First-principles data

a free-standing (100) film of 6 cation layers cut from antipolar orthorhombic (Pbca) ZrO2 (indexed on a 10.1 × 5.3 × 5.1 Å cell, with 1 HF taken up on each face per 27 Å² cell) was studied in one-shot HSE06 on r2SCAN+rVV10 orbitals and geometries (remark: not checked against measurements; sensitive to the arrangement of H; the k-mesh can miss a band edge), where its ionization energy averaged over both surfaces equals 8.96 eV, its E_vac − E_CBM averaged over both faces equals 3.42 eV and its computed E_gap (counting any surface states) equals 5.5 eV.

Within r2SCAN-D4//ωB97X-D3(BJ), the gas-phase dissociative electron attachment e⁻ + Sb(NMe2) → Sb + NMe2⁻ (remark: not checked against measurements; a ground state's spin is unsure) is found to have a minimum energy thermochemically required for the reaction at 0 K of 1.38 eV.

Within DFT-r2SCAN, the Σ7 (321)[-111] symmetric tilt grain boundary in bcc Mo (loaded normal to the GB at 0 K, lateral dimensions fixed, 30-site bicrystal, minimum width 2.7 Å, GB spacing 13 Å, 450 eV cutoff, strain relative to the clean bicrystal length, tension positive) (remark: not fully relaxed) is found to have a stress along the loading direction at 10.5% strain of 15.9 GPa and a stress along the loading direction at 12% strain of 15.0 GPa.

the gas-phase dissociative electron attachment e⁻ + Ni(MeCp)(OH) → Ni(OH)⁻ + MeCp was studied in PBE0-D3(BJ)//ωB97X-D3(BJ) (remark: not checked against measurements; a ground state's spin is unsure), where its minimum energy thermochemically required for the reaction at 0 K equals 2.33 eV.

Within HSE06 on r2SCAN geometries, an O atom (bonded to 1 In, 1 Ga and 1 Zn; 2.58 Å from the defect) at an O vacancy holding two H (charge 0; as two H on metals; the missing O was bonded to 1 Ga and 3 Zn; nearest metals Ga at 1.8 Å, Zn at 2.0 Å, Zn at 2.2 Å, Zn at 2.2 Å and Ga at 3.0 Å) in a-InGaZnO (In:Ga:Zn = 1:3:2) (remark: such values missed their lab check; a learned potential made the glass) is found to have a C_Q(¹⁷O) of -1.46 MHz.

Within r2SCAN+rVV10, a Cl atom (bonded to Si, and to Mg of the surface) of intact adsorbed SiMe3Cl on MgO(100) (clean surface) (adsorption density 0.71 nm⁻²) (remark: at best metastable, as a reacted form is lower) is found to have a d(Cl–Si) of 2.10 Å, a Cl–Mg bond length to the surface of 2.82 Å and a height z (z = 0 at the top heavy atom of the adsorbate-free surface) of 2.8 Å.

A Zn atom (bonded to 4 O; 2.40 Å from the defect) at an O vacancy (charge +2; the missing O was bonded to 1 Ga and 3 Zn; nearest metals Ga at 2.1 Å, Zn at 2.4 Å, Zn at 2.4 Å, Zn at 2.6 Å and Zn at 2.9 Å) in a-InGaZnO (In:Ga:Zn = 1:3:6) was studied in LAK on r2SCAN geometries (remark: such values missed their lab check; a learned potential made the glass; includes a lasting rearrangement of the glass), where its ⁶⁷Zn quadrupole coupling C_Q (eQV_zz/h) equals 25.0 MHz.

Within RPBE//rev-vdW-DF2, the reaction Ir(Me-amd)(CO)2* → Ir(CH3NC(CH2)NCH3)(CO)2* + H* on Si-terminated IrSi(011) (axes b < a < c) (Me-amd: N,N'-dimethylacetamidinate) is found to have a forward activation barrier from the adsorbed reactant of 1.37 eV and a transition-state energy relative to the gas-phase reactant of -0.06 eV.

RuO4 adsorbed on a full inhibitor layer of butylamine (bound by BuNH2 → C4H10N* + ½ H2; 2.5 per nm²) on bare ruthenium(0001) (simulation cell cross-section 1.57 nm²) was studied in transition-state theory on rev-vdW-DF2//r2SCAN+rVV10 (remark: not checked against measurements; with estimated vibrations), where its Arrhenius activation energy E_a,des for desorption of the intact molecule, T = 250 °C equals 4.52 eV, its log10 of the molecular desorption rate constant in s⁻¹ at 150 °C equals -36.2, its log10 of the molecular desorption rate constant in s⁻¹ at 250 °C equals -25.8 and its log10 of the molecular desorption rate constant in s⁻¹ at 350 °C equals -18.9.

A Ga atom (bonded to 4 O at 1.83 to 1.90 Å) in a-InGaZnO (In:Ga:Zn = 2:2:1) (quenched structure 8, no defects) was studied in HSE06 on r2SCAN geometries (remark: such values missed their lab check; a learned potential made the glass), where its ⁷¹Ga quadrupolar coupling constant C_Q equals -13.8 MHz.

Within a collision-limit estimate on r2SCAN-D4//PBE0-D3(BJ), the gas-phase reaction [HfF4]2 → 2 HfF4 (remark: not checked against measurements) is found to have a log₁₀ of the upper-bound high-pressure-limit rate coefficient in s⁻¹ at 200 °C of 6.6, a log₁₀ of the upper-bound high-pressure-limit rate coefficient in s⁻¹ at 300 °C of 8.5 and a log₁₀ of the upper-bound high-pressure-limit rate coefficient in s⁻¹ at 400 °C of 9.9.

Within HSE06 on r2SCAN geometries, an In atom (neighbours O at 2.04, 2.08, 2.19 and 2.28 Å; nearest metal Ga at 2.83 Å; 1.82 Å from the defect) with the most spin in its sphere at an O vacancy (charge +1; the missing O was bonded to 2 In and 1 Ga; nearest metals In at 1.8 Å, Ga at 2.0 Å, Zn at 3.0 Å, In at 3.1 Å and Ga at 3.4 Å) in amorphous InGaZnO4 of low density (4.75 g/cm³) (remark: not checked against measurements; a learned potential made the glass; this method's Ga and In couplings were 30 to 70% too small in two measured radicals; the isotropic part lacks core polarization; this form is never the stable one in HSE06) is found to have an A_iso(¹¹⁵In) of 1958 MHz, a smallest-magnitude principal value of the ¹¹⁵In hyperfine tensor of 1866 MHz, a principal ¹¹⁵In hyperfine coupling constant of intermediate magnitude of 1870 MHz and an A_max(¹¹⁵In) (hyperfine principal value of largest magnitude) of 2138 MHz.